Computed values

Crystal; System; Method; Remark; Result
N dangling bond (backed by two Si) with O in place of the N near the interface of Si3N4 on the polar faces of Al0.25Ga0.75N; Al0.25Ga0.75N(000-1)/a-Si3N4, N face, interface 2, distance 1.8 Å into a-Si3N4; r2SCAN meta-GGA; "one site in one model; one charge is only metastable; the defect moves or rebonds away from this site; the same calculation in HSE06 missed its lab check"; E(0/-2) − E_V, with E_V of Al0.25Ga0.75N 3.08 eV
an N dangling bond (backed by two Ga and one Al) with Se in place of the N near the interface of Al2O3 on Al0.25Ga0.75N(0001); 1.3 Å into the Al0.25Ga0.75N from interface 2, the N face, (000-1), of Al0.25Ga0.75N against Al2O3; HSE06 hybrid DFT; "one site in one model; one charge is only metastable; this method missed its lab check"; E(+1/0) − E_V, with E_V of Al0.25Ga0.75N -0.06 eV
Ga substituting for Si near the SiO2/Al0.25Ga0.75N interfaces on both polar faces; a-SiO2, 2.3 Å from interface 1 on metal-polar Al0.25Ga0.75N(0001), site with 4 O neighbours; TASK; "one site in one model; one charge is only metastable; includes a wider rearrangement of the stack; involves a charge at which the stack's own anions bond to each other; not converged with the cell's size; the same calculation in HSE06 missed its lab check"; E(+1/0) − E_V, with E_V of Al0.25Ga0.75N -0.30 eV